Simulation summary

orthorhombic CuAu<sub>2</sub>Al<sub>2</sub> [Pmmn] by DFT (r2SCAN) → states at Fermi level with spin-orbit coupling 0.31 per eV per atom